Within HSE06@PBE, ordered HfSnSe₀.₅S₃.₅ in No. 1 (remark: doubtful: the step to a band edge, which was taken from another method's bands, may not hold here) is found to have a calculated band gap of 0.6 eV.

Within DFT (PBEsol), W₃Nb in No. 166 is found to have a density of 16.20 g/cm³, a mean distance to the nearest neighbour of 2.763 Å, a lattice constant a of 5.550 Å, a lattice constant c of 22.28 Å and a mean distance from the Nb site to its 12 nearest neighbours of 2.864 Å.

Within MACE-MPA-0 (machine-learned potential), HfZrPbSrO₆ in No. 82 is found to have a formation energy of -3.1 eV per atom.

Ti₂W₃Hf₃C₄ in No. 156 was studied in DFT (PBEsol), where its density equals 12.41 g/cm³, its mean distance to the nearest neighbour equals 2.308 Å, its lattice constant a equals 3.105 Å, its lattice constant c equals 19.72 Å and its mean distance from the Ti site to its 12 nearest neighbours equals 3.058 Å.

ordered Ga₀.₆Al₀.₄Sb in No. 5 was studied in DFT (PBE), where its volume equals 30 Å³ per atom.

A 2D sheet of VWS₄ (+1.6% biaxial strain in its plane) was studied in SevenNet-0 (machine-learned potential) (remark: without LO-TO splitting), where its highest zone-center phonon equals 386 cm⁻¹.

Within DFT (PBEsol), Ga₄NPAs₂ in No. 160 is found to have a density of 5.150 g/cm³, a mean distance to the nearest neighbour of 2.239 Å, a lattice constant a of 3.775 Å, a lattice constant c of 37.14 Å and a mean distance from the Ga site to its first shell of neighbours of 2.316 Å.

Within DFT (PBEsol), Cr₂Ta₄N₃ in No. 12 is found to have a volume of 12 Å³ per atom.

Within DFT (PBE), a sheet of InSbSTe2 (on the lattice of BiSbSTe2) is found to have a lowest optical phonon at the zone centre (negative if imaginary) of 22.69 cm⁻¹.

Within DFT (PBE), NiCuSnBi in P3m1 (remark: doubtful) is found to have a mean Fermi velocity of 7.727 10⁵ m/s.

Within r2SCAN meta-GGA, HfCo₃Cs₂F₁₂ in No. 166 is found to have a magnetic moment of 0.2 μB per atom.

Within HSE06@PBE, a 2D sheet of zirconium nitride iodide is found to have an ionization energy of 5.5 eV.

Within PET-OMat-S (machine-learned potential), Fe₂OSe in No. 166 (remark: not the ground state) is found to have a volume of 15 Å³ per atom.

Within DFT-LDA, Sr2SnTiO6 in Pmm2 is found to have a calculated band gap of 2.1 eV.

Within r2SCAN meta-GGA, GeZr2O6 in C222 (remark: doubtful) is found to have a hole mass (harmonic mean over directions) of 3.235 m_e.

Within PET-OMat-S (machine-learned potential), Ir₄C in No. 221 is found to have a volume of 14 Å³ per atom.

Within DFT (PBE), BAlNSb in P3m1 (at 4 GPa) is found to have a density of states within about 0.4 eV of the Fermi level of 0.162 states/eV per atom.

Within revTPSS, ordered AlP₀.₅Sb₀.₅ in No. 156 is found to have a volume of 25 Å³ per atom.

Within DFT (PBE), ReMoS₄ in No. 51 (-1.5% uniaxial strain along [010]) is found to have a density of states within about 0.4 eV of the Fermi level of 0.390 states/eV per atom.

Within DFT (PBEsol), ZrSi₂O₆ in No. 21 (at 4.5 GPa) is found to have an electron effective mass of 0.58 electron masses.

Within DFT-LDA, bismuth tellurochloride in No. 186 (+2% biaxial strain in the (0001) plane, other dimensions held) is found to have an energy relative to the unstrained cell of 4.678 meV/atom and a mean in-plane stress, positive in tension of 1.461 GPa.

Within optB88-vdW, In3GaTe4 in I422 (-2.4% uniaxial strain along [001]) is found to have an energy relative to the unstrained cell of 2.953 meV/atom and a uniaxial stress, positive in tension of -1.193 GPa.

MoNbN₂ in No. 187 (at 20 GPa) was studied in DFT (PBE), where its density of states within about 0.2 eV of the Fermi level equals 0.349 states/eV per atom.

WC-type niobium nitride in No. 187 (at 12 GPa) was studied in DFT (PBEsol), where its lattice constant a equals 2.895 Å, its lattice constant c equals 2.824 Å, its density equals 8.662 g/cm³, its mean distance to the nearest neighbour equals 2.188 Å, its shortest distance from N to its first shell of neighbours equals 2.188 Å and its longest distance from N to its first shell of neighbours equals 2.188 Å. In the lab, NbN (WC type, P-6m2) at ambient pressure shows a = 2.95, c = 2.772 Å (N-deficient, NbN0.80-NbN0.90). In the lab, NbN (phase not stated) at ambient pressure shows a density of 8470 kg/m³, or 8.47 g/cm³.